First-principles data

Within PBEsol on r2SCAN geometries, vacancy-mediated Pd diffusion in NbSi$_2$ (niobium disilicide) [P6$_2$22] (on Si's site, paired with a vacancy of Si) (remark: not checked against measurements) is found to have a solute-vacancy binding energy (positive if they attract) of 0.26 eV.

Within optB86b-vdW on r2SCAN geometries, vacancy-mediated K diffusion in Ta (elemental tantalum) [Im$\bar{3}$m] (on Ta's site, paired with a vacancy of Ta) (remark: not checked against measurements; may not be converged with the cell's size) is found to have a solute-vacancy binding energy (positive if they attract) of 1.64 eV.

Vacancy-mediated Os diffusion in Ru$_2$Al$_3$ [I4/mmm] (on Ru's site, paired with a vacancy of Ru) was studied in optB86b-vdW on r2SCAN geometries (remark: not checked against measurements), where its solute-vacancy binding energy (positive if they attract) equals 0.02 eV.

Within r2SCAN, vacancy-mediated Li diffusion in Nb$_2$N (niobium subnitride) [P$\bar{3}$1m] (on Nb's site, paired with a vacancy of Nb) (remark: not checked against measurements) is found to have a solute-vacancy binding energy (positive if they attract) of 0.31 eV.

Within PBEsol on r2SCAN geometries, vacancy-mediated Ir diffusion in RhSi (rhodium monosilicide) [Pnma] (starting from Ir on Si's site and a vacancy of Si, whose lowest pair has Ir moved to Rh's site, axes b < a < c) (remark: not checked against measurements; may not be converged with the cell's size; the host rearranges differently round the pair and the lone vacancy) is found to have a solute-vacancy binding energy (positive if they attract) of 0.59 eV.

Ag migration by the vacancy mechanism in OsAl [Pm-3m] (on Al's site, paired with a vacancy of Al) was studied in PBEsol on r2SCAN geometries (remark: not checked against measurements; in the lowest pair an atom of Os has filled the Al vacancy and left its own site empty), where its solute-vacancy binding energy (positive if they attract) equals 0.60 eV.

Au migration by the vacancy mechanism in TaN [P-6m2] (on N's site, paired with a vacancy of N) was studied in optB86b-vdW on r2SCAN geometries (remark: not checked against measurements; may not be converged with the cell's size; the host rearranges differently round the pair and the lone vacancy), where its solute-vacancy binding energy (positive if they attract) equals 1.14 eV.

Vacancy-mediated Mg diffusion in V$_2$N (divanadium nitride) [P$\bar{3}$1m] (on V's site, paired with a vacancy of V) was studied in r2SCAN (remark: not checked against measurements), where its solute-vacancy binding energy (positive if they attract) equals 0.26 eV.

Vacancy-mediated Pt diffusion in IrSi (iridium monosilicide) [Pnma] (on Si's site, paired with a vacancy of Si, axes b < a < c) was studied in optB86b-vdW on r2SCAN geometries (remark: not checked against measurements), where its solute-vacancy binding energy (positive if they attract) equals 0.45 eV.

Vacancy-mediated Sn diffusion in NiSi$_2$ (nickel disilicide) [Fm$\bar{3}$m] (on Si's site, paired with a vacancy of Si) was studied in RPBE on r2SCAN geometries (remark: not checked against measurements), where its solute-vacancy binding energy (positive if they attract) equals 0.44 eV.

Vacancy-mediated Co diffusion in HfC (hafnium(IV) carbide) [Fm$\bar{3}$m] (on C's site, paired with a vacancy of C) was studied in PBEsol on r2SCAN geometries (remark: not checked against measurements), where its solute-vacancy binding energy (positive if they attract) equals 0.10 eV.

Vacancy-mediated Pd diffusion in Mo$_2$C (molybdenum hemicarbide) [Pbcn] (on Mo's site, paired with a vacancy of Mo, axes a < c < b) was studied in PBEsol on r2SCAN geometries (remark: not checked against measurements), where its solute-vacancy binding energy (positive if they attract) equals 0.45 eV.

Within RPBE on r2SCAN geometries, vacancy-mediated K diffusion in NiAl (nickel monoaluminide) [Pm$\bar{3}$m] (on Ni's site, paired with a vacancy of Ni) (remark: not checked against measurements; may not be converged with the cell's size) is found to have a solute-vacancy binding energy (positive if they attract) of 0.26 eV.

Within r2SCAN, Ni migration by the vacancy mechanism in NbC [Fm-3m] (on C's site, paired with a vacancy of C) (remark: not checked against measurements) is found to have a solute-vacancy binding energy (positive if they attract) of -0.05 eV.